orthorhombic O4SnTi [Pmn2_1, orthorhombic], neutral Sn vacancy defect (Vac_Sn), 24-site supercell by PBEsol => net spin moment of the cell 3.937 μB, largest spin moment on one atom 0.547 μB
4H-SZn, substitutional P impurity at the S site (P_S) (site 2 of 2), 1 in every 16 substituted by PBEsol (remark: doubtful: the moment doesn't fit the electron count, so bands are partly filled on this k-mesh) => net spin moment of the cell 0.563 μB, largest spin moment on one atom 0.119 μB
sulvanite-type Cu3NbS4, substitutional Co impurity at the Cu site (Co_Cu), 1 in every 12 substituted by PBEsol => net spin moment of the cell 1.999 μB, largest spin moment on one atom 1.535 μB
Bi3SbTe6, neutral Bi-on-Te antisite (site 2 of 6) in a sheet, 20-atom cell by r2SCAN+rVV10 (remark: doubtful: the moment doesn't fit the electron count, so bands are partly filled on this k-mesh) => net spin moment of the cell 0.732 μB, largest spin moment on one atom 0.145 μB
trigonal HfS4Sn [P-3m1, trigonal], substitutional Fe impurity at the Hf site (Fe_Hf), 1 in every 4 substituted by rev-vdW-DF2 => net spin moment of the cell 1.999 μB, largest spin moment on one atom 1.826 μB
tetragonal O4SiZn2 [I-42d, tetragonal], substitutional Ga impurity at the Si site (Ga_Si), 1 in every 4 substituted by LDA (remark: doubtful) => net spin moment of the cell 1 μB
trigonal ordered Ge0.9375Si0.0625 [P3m1, trigonal], neutral Ge vacancy defect (Vac_Ge) (site 2 of 15), 48-site supercell by PBE (remark: doubtful) => net spin moment of the cell 0.477 μB, largest spin moment on one atom 0.029 μB
tetragonal AgCr2InO8 [I-4, tetragonal], neutral Ag-on-Cr antisite defect (Ag_Cr) (site 2 of 2), 24-site supercell by PBE+U (remark: doubtful) => net spin moment of the cell 1.036 μB, largest spin moment on one atom 0.204 μB
ZnBi2SnO6 [R3], Ti substituting for Bi (site 2 of 2), 1 in 8 by optB88-vdW => net spin moment of the cell 1 μB, largest spin moment on one atom 0.755 μB
tetragonal GaO6Sr2Ta [I4/m, tetragonal], substitutional N impurity at the O site (N_O) (4-fold site), 1 in every 18 substituted by PBEsol => net spin moment of the cell 1 μB, largest spin moment on one atom 0.507 μB
galena (PbS), substitutional In impurity at the Pb site (In_Pb), with 6.25% indium by HSEsol => net spin moment of the cell 1 μB, largest spin moment on one atom 0.307 μB
orthorhombic ordered W0.75Mo0.25S2 [Imm2, orthorhombic], neutral W vacancy defect (Vac_W) (site 1 of 2), 24-site supercell by PBE+D3(BJ) (remark: doubtful: the moment doesn't fit the electron count, so bands are partly filled on this k-mesh) => net spin moment of the cell 1.716 μB, largest spin moment on one atom 0.286 μB
Ga12SbTe8Se3 [P3], far pair by r2SCAN+D4 (remark: doubtful) => net spin moment of the cell 0.250 μB, largest spin moment on one atom 0.025 μB
trigonal ordered Ga0.875Al0.125P [P3m1, trigonal], neutral Al-on-P antisite defect (Al_P) (site 1 of 8), 48-site supercell by PBE => net spin moment of the cell 0.000 μB, largest spin moment on one atom 0.000 μB
ZnSiN2 [R3m], neutral Zn vacancy, 28-atom cell by PBE (remark: doubtful: the moment doesn't fit the electron count, so bands are partly filled on this k-mesh) => net spin moment of the cell 0.999 μB, largest spin moment on one atom 0.168 μB
trigonal ordered In0.25Ga0.75Se [P3m1, trigonal], substitutional Pb impurity at the Ga site (Pb_Ga) (site 3 of 3), 1 in every 12 substituted by PBE+D3(BJ) (remark: doubtful: the moment doesn't fit the electron count, so bands are partly filled on this k-mesh) => net spin moment of the cell 0.556 μB, largest spin moment on one atom 0.075 μB
rhombohedral ordered GaP0.5Sb0.5 [R3m, rhombohedral], substitutional Hg impurity at the Ga site (Hg_Ga) (next to 1 P and 3 Sb), 1 in every 16 substituted by PBE (remark: doubtful) => net spin moment of the cell 0.000 μB, largest spin moment on one atom 0.000 μB
cubic ordered Si0.875Ge0.125 [P-43m, cubic], neutral Si vacancy defect (Vac_Si) (next to 1 Ge and 3 Si), 32-site supercell by PBEsol (remark: doubtful: the moment doesn't fit the electron count, so bands are partly filled on this k-mesh) => net spin moment of the cell 0.526 μB, largest spin moment on one atom 0.041 μB
trigonal ordered GaTe0.25Se0.75 [P3m1, trigonal], substitutional Bi impurity at the Te site (Bi_Te), 1 in every 4 substituted by r2SCAN+D3(BJ) (remark: doubtful: the moment doesn't fit the electron count, so bands are partly filled on this k-mesh) => net spin moment of the cell 0.556 μB, largest spin moment on one atom 0.213 μB
orthorhombic ordered Sn0.5Ge0.5O2 [Pmn2_1, orthorhombic], neutral Sn vacancy defect (Vac_Sn), 24-site supercell by LDA => net spin moment of the cell 4.001 μB, largest spin moment on one atom 0.545 μB
tetragonal ordered Hf0.4Zr0.6O2 [I4/mmm, tetragonal], substitutional N impurity at the O site (N_O) (site 3 of 3), with 10% nitrogen by PBE (remark: doubtful: the moment doesn't fit the electron count, so bands are partly filled on this k-mesh) => net spin moment of the cell 0.714 μB, largest spin moment on one atom 0.307 μB
trigonal ordered In0.75Ga0.25Te0.5Se0.5 [P3m1, trigonal], substitutional Br impurity at the Se site (Br_Se) (next to 3 Ga), 1 in every 8 substituted by HSE06 (remark: doubtful) => net spin moment of the cell 0.000 μB, largest spin moment on one atom 0.000 μB
pyrochlore Mn2O7Y2, neutral Mn vacancy defect (Vac_Mn), 44-site supercell by PBEsol => net spin moment of the cell 17 μB, largest spin moment on one atom 2.369 μB
rhombohedral Al2BiO6Sc [R3, rhombohedral], substitutional Sn impurity at the Bi site (Sn_Bi), 1 in every 4 substituted by mBJ => net spin moment of the cell 1 μB, largest spin moment on one atom 0.441 μB